Computed values

Q: What does PBE give for WSbCl (space group P-6m2) (at 1 GPa)?
A: The electronic density of states near the Fermi level (within about 0.2 eV) is 0.714 states/eV per atom.

Task: estimate the PBEsol result for InCo (space group Pm-3m).
Answer: E_f 0.09 eV atom⁻¹

Q: What does r2SCAN give for LaPbAlSnO6 (space group F-43m)?
A: The harmonic average of the effective mass of holes over crystal directions is 1.163 m_0.

Task: estimate the r2SCAN result for monoclinic Cu₂Tl₂SSe₃ (space group C2, #5) (remark: doubtful).
Answer: electronic density of states near the Fermi level (within about 0.2 eV) 0.041 states/eV per atom